GFN1-xTB (tight binding) run on boron nitride (P-6m2), -1.5% biaxial strain in the (0001) plane (remark: doubtful) finished: hole mass (harmonic mean over directions) = 1.794 m_e
PBEsol run on CsGeI2Br (Pmmm), -2% uniaxial strain along [100] finished: hole mass (harmonic mean over directions) = 0.290 m_e, energy relative to the unstrained cell = 1.347 meV/atom, uniaxial stress, positive in tension = -0.569 GPa
rSCAN run on magnesium silicon nitride (R3m) (remark: doubtful) finished: hole mass (harmonic mean over directions) = 0.959 m_e
GLLB-SC run on ZrCl4 (P2/c) (remark: doubtful) finished: hole mass (harmonic mean over directions) = 1.938 m_e
PBE run on K3AgCr2O8 (P-3m1) (remark: doubtful) finished: hole mass (harmonic mean over directions) = 4.746 m_e
PBE run on ordered Sn0.5Si0.25Ge0.25O2 (Immm) finished: hole mass (harmonic mean over directions) = 1.384 m_e
WC run on LaScO3 (C2/m) finished: hole mass (harmonic mean over directions) = 1.829 m_e
PBEsol run on ordered Sc0.4In0.4Ga0.2N (R3m), -0.5% biaxial strain in the (0001) plane finished: hole mass (harmonic mean over directions) = 0.450 m_e, energy relative to the unstrained cell = 0.849 meV/atom, mean in-plane stress, positive in tension = -2.307 GPa
PBE run on Sc3GaO6 (R3) (remark: doubtful) finished: hole mass (harmonic mean over directions) = 1.443 m_e
PBEsol run on Ge3Si3N8 (Cc), +3% biaxial strain in the (001) plane, other dimensions held (remark: doubtful) finished: hole mass (harmonic mean over directions) = 1.268 m_e
PBEsol run on ordered Ga0.6Al0.4Sb (R3m) (remark: doubtful: the gap is so narrow that the bands may be inverted) finished: hole mass (harmonic mean over directions) = 0.065 m_e
PBEsol run on BaSrHfTiO6 (Pmmm), -2% biaxial strain in the (100) plane (remark: doubtful) finished: hole mass (harmonic mean over directions) = 1.216 m_e